Computed values

* monoclinic BaBiO₃ [C2/m]: HSE06 average nearest-neighbor distance around Ba (CN = 5) 2.785 Å